Within PET-OMat-S (machine-learned potential), a neutral Y antisite on the Sc site (site 3 of 3) in YSc₂N₃ in P4/mmm (48-atom cell, μ_i = μ_i(pure element)) is found to have a formation energy of 0.6 eV.